DFT results

Compound, Space group, Case, Theory, Remark, Fermi contact hyperfine coupling a_iso of ¹⁷O [MHz], ¹⁷O dipolar hyperfine coupling T (A∥ = a_iso + 2T) [MHz]
monoclinic HfO2, P21/c, "Al on Hf's site next to interstitial H, charge +1, spin 1/2, about C1 symmetry, nucleus: O with 3 Hf at 2.13 to 2.20 Å, with the most spin", r2SCAN on HSE06 geometries, "a lower, rearranged state exists; in a test radical the isotropic part was over 25% off the all-electron value", -87.2, -104